Simulation summary

Formula	Space group	Case	Functional	Remark	Result
cubic diamond (carbon)	-	substitutional Ir (Ir_C), charge 0, spin 1/2, about C3v symmetry, nucleus: Ir with 12 C at 1.84 to 2.58 Å, part of the defect and with the most spin	PBEsol on HSE06 geometries	transition-metal guests' couplings missed their lab check; the orbital term is left out, and may be large; the isotropic part lacks core polarization	anisotropic ¹⁹³Ir hyperfine constant b (A∥ = a + 2b) 47.2 MHz
Mg-doped monoclinic Hf0.5Zr0.5O2 (P21/c) with Mg on 6.25% of cation sites and charge-compensating vacancies on 3.12% of O sites	-	in-plane lattice fixed to the polar phase's (111) plane at 0% biaxial strain, most stable orientation of this phase, one Hf15Zr15Mg2O62 special quasirandom structure	r2SCAN+rVV10	not checked against measurements; the monoclinic phase is strongly distorted	ΔE relative to the polar Pca2_1 film 36.6 meV per formula unit
pristine Ta(110)	-	ordered monolayer of the amine C12H27N (R-NH2 → RNH2*, R = dodecyl), surface density 5.21 molecules per nm², 2 in each cell	optB88-vdW on rev-vdW-DF2 geometries	this kind of calculation missed its lab check; such changes were mostly too negative; noisy by about 0.05 eV	Φ_coated − Φ_uncoated -3.04 eV
molecular O2 interstitial defect in amorphous InGaO (In/Ga = 1/5)	-	at the edge of a void, where it stays an S = 1 O2 molecule at net charge 0, neither O attached to a metal atom	HSE06 (relaxed in HSE06)	a learned potential made the glass; not checked against measurements, and a related check on crystals missed; one site in one model	effective Hubbard correlation energy U of the defect -0.45 eV
NiAl (nickel monoaluminide)	Pm-3m, #221	Os diffusion via vacancies, Ni-site substitutional–vacancy pair, vacancy also on the Ni site	optB86b-vdW on r2SCAN geometries	not checked against measurements; activation energies built on it missed their lab check	migration barrier in all three dimensions 3.65 eV; highest saddle-point energy for solute jumps, relative to the most stable solute–vacancy pair 3.65 eV
the reaction SiH3N(CH3)2* → SiH2N(CH3)2* + H* on Co/Si-terminated CoSi(100) precovered with 3.2 Me-amd per nm²	-	1.56 nm² cell, Me-amd: N,N'-dimethylacetamidinate	harmonic transition-state theory on optB88-vdW//rev-vdW-DF2	the same calculation in rev-vdW-DF2 missed its lab check on clean surfaces' barriers; it may split as it lands; the layer has a lower arrangement that the search missed; may be too fast, as any rise to the separated fragments isn't counted	log10 of the forward rate constant in s⁻¹ at 200 °C 11.6; log10 of the forward rate constant in s⁻¹ at 300 °C 11.9; log10 of the forward rate constant in s⁻¹ at 400 °C 12.1
amorphous In-Zn oxide (In:Zn = 1:2)	-	O atom (bonded to 2 In and 2 Zn; 2.71 Å from the defect) at an O vacancy holding one H (charge +1; as H on metal; the missing O was bonded to 4 Zn; nearest metals Zn at 1.9 Å, Zn at 1.9 Å, Zn at 2.0 Å, Zn at 2.5 Å and Zn at 3.5 Å)	LAK on r2SCAN geometries	such values missed their lab check; a learned potential made the glass	electric quadrupole coupling constant C_Q of the O-17 nucleus 2.61 MHz
the sublimation La2(OtBu)2(C5H5)4(s) → La2(OtBu)2(C5H5)4(g)	-	molecular crystal, space group P21/c, 2 formula units per primitive cell, hypothetical packing copied from the Er analogue	PBE0-D4//rev-vdW-DF2	the same calculation in rev-vdW-DF2 missed its lab check on differences between like compounds	energy of sublimation in the static-lattice approximation 148.1 kJ mol⁻¹; sublimation enthalpy ΔH_sub at 298 K 143.3 kJ mol⁻¹; D4 dispersion contribution to the static sublimation energy 158.2 kJ mol⁻¹